Computed values

[r2SCAN] Mo₈Ga₄₁O (P1), NSP calculation: mass density = 7.08 g cm⁻³, cohesive energy (E_coh) = 3.45 eV atom⁻¹, DOS at the Fermi level = 0.361 per eV per atom
[r2SCAN+rVV10] Ti3Tc2Ag (P4/mmm): mean atomic volume = 15 Å³/atom
[r2SCAN] Hg₆Cd₃₀BO₃₆ (Cm), NSP calculation: mass density = 8.76 g cm⁻³, cohesive energy (E_coh) = 3.04 eV atom⁻¹, DOS at the Fermi level = 0.064 per eV per atom
[the study of adsorption in HSE06+D4 (starting from r2SCAN's structures)] Cu₃GeS₄ (I-42m), (102) surface plane: hydrogen adsorption energy E_ads at the HSE06-D4 level = -1.09 eV, sulfur adsorption energy E_ads at the HSE06-D4 level = 0.02 eV, ΔE_H* − ΔE_S* at the HSE06-D4 level = -1.10 eV
[r2SCAN] SrMgPt (Pnma), (100) surface plane: electron work function = 2.5 eV
[r2SCAN+D4] Sb3TeSe2 (P-3m1): rigidity modulus = 19 GPa, elastic modulus = 48 GPa
[r2SCAN] Sc₂Mn₃Si (P6₃/mmc): mass density = 4.86 g cm⁻³, energy above the lowest-energy combination of other phases = 39 meV per atom, cohesive energy (E_coh) = 4.11 eV atom⁻¹, DOS at the Fermi level = 0.73 per eV per atom
[r2SCAN+rVV10] NaGeP (P63mc): mean atomic volume = 21 Å³/atom